Formula, Symmetry, Functional, Electron effective mass at 4° from the normal to the bc plane [mₑ], Electron mass parallel to the b-axis [mₑ], Electron m* at 4° relative to the c axis [mₑ]
InKSi2O6, "C2/c, monoclinic", r²SCAN, 0.43, 0.44, 0.52